DFT results

formula	system	method	remark	result
Si on C's site near the interface of nitrided SiO2 on the polar faces of 4H-SiC	3.1 Å into the 4H-SiC from interface 2, the C face, (000-1), of 4H-SiC against nitrided SiO2, at a site bonded to 4 Si	r2SCAN	one site in one model; not converged with the cell's size; the same calculation in HSE06 missed its lab check	U_eff = E(q+1) + E(q−1) − 2E(q) at q = 0 1.95 eV
interstitial hydrogen near the interface between amorphous Al2O3 and monolayer MoS2	0.1 Å into the monolayer MoS2 from interface 2, bonded to 1 O at charge +1, bonded to 1 Al at charge -1	r²SCAN+rVV10	one site in one model; includes a wider rearrangement of the stack; not converged with the cell's size; its depth differs with its charge; the same calculation in HSE06 missed its lab check	U_eff = E(q+1) + E(q−1) − 2E(q) at q = 0 -3.43 eV
O_i near the o-HfO2(100)/a-SiO2 interface	0.1 Å into the orthorhombic HfO2 from interface 1, bonded to 4 Hf at charge +1, bonded to 3 Hf at charge -2	HISS	one site in one model; the defect moves or rebonds away from this site; its depth differs with its charge; the same calculation in HSE06 missed its lab check	U_eff = E(q+1) + E(q−1) − 2E(q) at q = 0 1.86 eV; U_eff = E(q+1) + E(q−1) − 2E(q) at q = -1 -1.73 eV
interstitial O near the interface of amorphous SiO2 on amorphous InGaZnO4 (model 2)	0.4 Å into the amorphous SiO2 from interface 2, bonded to 2 O at charge +2, bonded to 1 Si + 2 Zn at charge -2	r2SCAN	one site in one model; includes a wider rearrangement of the stack; the defect moves or rebonds away from this site; not converged with the cell's size; the same calculation in HSE06 missed its lab check	U_eff = E(q+1) + E(q−1) − 2E(q) at q = -1 0.49 eV
a Ga vacancy near the interface of HfO2 on GaN(0001)	6.1 Å into the GaN from interface 1, the Ga face, (0001), of GaN against HfO2, at a site bonded to 4 N	HSE06	one site in one model; this method missed its lab check	U_eff = E(q+1) + E(q−1) − 2E(q) at q = -1 0.39 eV
aluminum on the zirconium site near the interface of a-ZrO2 on a-Al2O3	2.7 Å into the amorphous ZrO2 from interface 1, at a site bonded to 8 O	HISS	one site in one model; includes a wider rearrangement of the stack; involves a charge at which the stack's own anions bond to each other; not converged with the cell's size; the same calculation in HSE06 missed its lab check	U_eff = E(q+1) + E(q−1) − 2E(q) at q = 0 -0.77 eV
interstitial O in amorphous In-Ga-Zn oxide (In:Ga:Zn = 1:3:6)	at a site where it rests at charge 0 as a peroxide ion, with O bonded to Ga at 1.94 Å, Ga at 1.97 Å, Zn at 2.35 Å, and O bonded to Zn at 2.06 Å, Zn at 2.32 Å, Zn at 2.49 Å	r2SCAN	a learned potential made the glass; not checked against measurements, and a related check on crystals missed; a single hole may be bound too weakly; one site in one model; a lower form of another sort isn't counted; the holes would rather be in the valence band	defect correlation energy U_eff -0.48 eV
substitutional Hf on the Si site near the Si(001) surface covered with HfO2	1.3 Å into the Si from interface 2, the lower (001) face of Si against HfO2, at a site bonded to 4 Si	HISS	one site in one model; includes a wider rearrangement of the stack; its depth differs with its charge	U_eff = E(q+1) + E(q−1) − 2E(q) at q = 0 1.24 eV
Sn on Si's site near the interface of SiO2 on Si0.75Ge0.25(001) strained to Si	1.1 Å into the amorphous SiO2 from interface 1, at a site bonded to 4 O	TASK	one site in one model; the same calculation in HSE06 missed its lab check	U_eff = E(q+1) + E(q−1) − 2E(q) at q = -1 -1.09 eV
interstitial H near the interface of Al2O3 on Ge(001)	6.8 Å into the Ge from interface 2, the lower (001) face of Ge against Al2O3, bonded to 2 Ge at charge +1, bonded to 1 Ge at charge -1	HISS	one site in one model; not converged with the cell's size; the same calculation in HSE06 missed its lab check	U_eff = E(q+1) + E(q−1) − 2E(q) at q = 0 -0.08 eV
In substituting for As near the interface between HfO2 and In-terminated InAs(001)	8.2 Å into the InAs from interface 1, the upper cation-terminated (001) face of InAs against HfO2, at a site bonded to 4 In	HISS	one site in one model; includes a wider rearrangement of the stack; not converged with the cell's size; its depth differs with its charge; the same calculation in HSE06 missed its lab check	U_eff = E(q+1) + E(q−1) − 2E(q) at q = +3 -0.28 eV
O_i point defect near the interface of a-HfO2 on a-Al2O3	0.9 Å into the amorphous Al2O3 from interface 2, bonded to 2 O at charge +2, bonded to 2 Al + 2 Hf at charge -2	HSE06	one site in one model; the defect moves or rebonds away from this site; not converged with the cell's size; its depth differs with its charge; this method missed its lab check	U_eff = E(q+1) + E(q−1) − 2E(q) at q = +1 -0.69 eV
interstitial H atom near the interface of Al0.5Ga0.5N strained in-plane to GaN(0001)	2.7 Å into the GaN from interface 1, the Ga face, (0001), of GaN against Al0.5Ga0.5N, bonded to 1 N at charge +1, bonded to 3 Ga at charge -1	r2SCAN	one site in one model; its depth differs with its charge; the same calculation in HSE06 missed its lab check	U_eff = E(q+1) + E(q−1) − 2E(q) at q = 0 -1.58 eV
an interstitial O2 molecule in amorphous Ga-Zn oxide (Ga:Zn = 5:1)	at a site beside a void where it rests at charge 0 as a triplet O2 molecule, with O bonded to no metal, and O bonded to no metal	DD-PBE0	a learned potential made the glass; not checked against measurements, and a related check on crystals missed; one site in one model	defect correlation energy U_eff 0.67 eV
As-site vacancy near the interface of Al2O3 atop As-terminated In0.5Ga0.5As(001)	9.7 Å into the In0.5Ga0.5As from interface 1, the upper As-terminated (001) face of In0.5Ga0.5As against Al2O3, at a site bonded to 2 Ga + 2 In	HSE06	one site in one model; not converged with the cell's size; this method missed its lab check	U_eff = E(q+1) + E(q−1) − 2E(q) at q = 0 -0.10 eV; U_eff = E(q+1) + E(q−1) − 2E(q) at q = -1 0.48 eV
N vacancy near the interface of Si3N4 on the polar faces of Al0.25Ga0.75N	3.9 Å into the Al0.25Ga0.75N from interface 1, the metal face, (0001), of Al0.25Ga0.75N against Si3N4, at a site bonded to 4 Ga	HISS	one site in one model; the same calculation in HSE06 missed its lab check	U_eff = E(q+1) + E(q−1) − 2E(q) at q = +2 -0.08 eV; U_eff = E(q+1) + E(q−1) − 2E(q) at q = +1 2.53 eV; U_eff = E(q+1) + E(q−1) − 2E(q) at q = 0 0.28 eV
tin on the gallium site near the interface of a-Al2O3 on a-InGa3Zn2O8	0.7 Å into the amorphous InGa3Zn2O8 from interface 1, at a site bonded to 4 O	HSE06	one site in one model; includes a wider rearrangement of the stack; not converged with the cell's size; this method missed its lab check	U_eff = E(q+1) + E(q−1) − 2E(q) at q = 0 -1.06 eV
an O vacancy near the interface of amorphous La2O3 on amorphous SiO2	3.3 Å into the amorphous SiO2 from interface 1, at a site bonded to 2 Si	r2SCAN	one site in one model; not converged with the cell's size; the same calculation in HSE06 missed its lab check	U_eff = E(q+1) + E(q−1) − 2E(q) at q = -1 -0.72 eV
a Si vacancy near the interface of SiO2 on relaxed Si0.5Ge0.5(001)	0.8 Å into the Si0.5Ge0.5 from interface 2, at a site bonded to 1 Ge + 2 O + 1 Si	TASK	one site in one model; the defect moves or rebonds away from this site; includes a wider rearrangement of the stack; the same calculation in HSE06 missed its lab check	U_eff = E(q+1) + E(q−1) − 2E(q) at q = 0 0.37 eV
interstitial H near the interfaces of the ZrO2/SiO2 stack on Si(001)	0.7 Å into the amorphous SiO2 from interface 2, the first interface of SiO2 with ZrO2, bonded to 1 O at charge +1, bonded to 2 Zr at charge -1	r2SCAN	one site in one model; the H stays a proton, with its electrons on the stack's own atoms; its depth differs with its charge; the same calculation in HSE06 missed its lab check	U_eff = E(q+1) + E(q−1) − 2E(q) at q = 0 -1.36 eV
W vacancy near the interface of amorphous HfO2 on monolayer WSe2	3.2 Å into the monolayer WSe2 from interface 2, at a site bonded to 6 Se	HSE06+D3(BJ)	one site in one model; the carrier is trapped on other atoms nearby; a broken-symmetry spin state; this method missed its lab check	U_eff = E(q+1) + E(q−1) − 2E(q) at q = -1 0.46 eV
H_i point defect near the interface of a-La2O3 on a-HfO2	2.6 Å into the amorphous HfO2 from interface 1, bonded to 1 O at charge +1, bonded to 1 Hf + 2 La at charge -1	TASK	one site in one model; the H stays a proton, with its electrons on the stack's own atoms; not converged with the cell's size; a charge may be bound only by the small cell; its depth differs with its charge; the same calculation in HSE06 missed its lab check	U_eff = E(q+1) + E(q−1) − 2E(q) at q = 0 -2.90 eV
interstitial H near the interface of Si2N2O on Si(001)	8.4 Å into the Si from interface 1, bonded to 2 Si at charge +1, bonded to 1 Si at charge -1	HISS	one site in one model; the same calculation in HSE06 missed its lab check	U_eff = E(q+1) + E(q−1) − 2E(q) at q = 0 -0.24 eV
nitrogen on the oxygen site near the interface of a-Al2O3 on a-In3GaZn2O8	0.1 Å into the amorphous In3GaZn2O8 from interface 1, at a site bonded to 1 Al + 1 Ga + 1 In	TASK	one site in one model; not converged with the cell's size; the same calculation in HSE06 missed its lab check	U_eff = E(q+1) + E(q−1) − 2E(q) at q = 0 0.30 eV
interstitial O near the interfaces of the Hf0.5Zr0.5O2/SiO2 stack on Si(001)	0.6 Å into the Si from interface 1, the upper (001) face of Si against SiO2, bonded to 2 Si at charge 0, bonded to 2 Si at charge -2	HSE06	one site in one model; its rebonding leaves an atom further out short of a bond; the defect moves or rebonds away from this site; not converged with the cell's size; its depth differs with its charge; this method missed its lab check	U_eff = E(q+1) + E(q−1) − 2E(q) at q = -1 -0.91 eV
O_i point defect near the interface of a-Al2O3 on a-InGaZnO4	1.5 Å into the amorphous InGaZnO4 from interface 2, bonded to 1 In + 2 O at charge +2, bonded to 1 Al + 1 Ga + 1 In + 1 Zn at charge -2	HISS	one site in one model; includes a wider rearrangement of the stack; not converged with the cell's size; its depth differs with its charge; the same calculation in HSE06 missed its lab check	U_eff = E(q+1) + E(q−1) − 2E(q) at q = -1 -1.14 eV
Ga on Si's site near the interface of SiO2 on the polar faces of Al0.25Ga0.75N	5.8 Å into the amorphous SiO2 from interface 2, the N face, (000-1), of Al0.25Ga0.75N against SiO2, at a site bonded to 4 O	r2SCAN	one site in one model; includes a wider rearrangement of the stack; involves a charge at which the stack's own anions bond to each other; the same calculation in HSE06 missed its lab check	U_eff = E(q+1) + E(q−1) − 2E(q) at q = 0 0.38 eV
zinc on the hafnium site near the interface of a-HfO2 on a-InGaZn4O7	1.9 Å into the amorphous HfO2 from interface 2, at a site bonded to 8 O	r2SCAN	one site in one model; includes a wider rearrangement of the stack; involves a charge at which the stack's own anions bond to each other; not converged with the cell's size; a charge may be bound only by the small cell; the same calculation in HSE06 missed its lab check	U_eff = E(q+1) + E(q−1) − 2E(q) at q = -1 -1.01 eV
nitrogen on the oxygen site near the interface of a-HfO2 on a-InGa3Zn2O8	1.5 Å into the amorphous InGa3Zn2O8 from interface 1, at a site bonded to 2 Ga + 1 Hf	TASK	one site in one model; a nearby site is lower; a lower state of another sort isn't counted; includes a wider rearrangement of the stack; not converged with the cell's size; an unsure charge correction; its depth differs with its charge; the same calculation in HSE06 missed its lab check	U_eff = E(q+1) + E(q−1) − 2E(q) at q = +4 0.40 eV; U_eff = E(q+1) + E(q−1) − 2E(q) at q = +3 0.75 eV
a Si vacancy near the interface of SiO2 on relaxed Si0.25Ge0.75(001)	8.0 Å into the Si0.25Ge0.75 from interface 1, at a site bonded to 3 Ge + 1 Si	TASK	one site in one model; includes a wider rearrangement of the stack; the carrier is trapped on other atoms nearby; not converged with the cell's size; the same calculation in HSE06 missed its lab check	U_eff = E(q+1) + E(q−1) − 2E(q) at q = 0 0.26 eV
interstitial O2 molecule in 5:1:3 amorphous In-Ga-Zn oxide (ratio In:Ga:Zn)	mean over sites beside voids	HSE06	a learned potential made the glass; not checked against measurements, and a related check on crystals missed	defect correlation energy U_eff 0.52 eV
nitrogen on the oxygen site near the interface of a-Al2O3 on a-InGaZn4O7	6.4 Å into the amorphous InGaZn4O7 from interface 1, at a site bonded to 1 Ga + 1 In + 2 Zn	HSE06	one site in one model; includes a wider rearrangement of the stack; not converged with the cell's size; this method missed its lab check	U_eff = E(q+1) + E(q−1) − 2E(q) at q = +3 0.02 eV; U_eff = E(q+1) + E(q−1) − 2E(q) at q = +2 0.27 eV